DFT results

| Crystal | Symmetry | System | Method | net magnetic moment μ [Bohr magnetons per atom] |
|---|---|---|---|---|
| (110)-oriented MnCo2Ni surface | Pmm2, No. 25 | film thickness 4.1 Å | r²SCAN+rVV10 | 2.12 |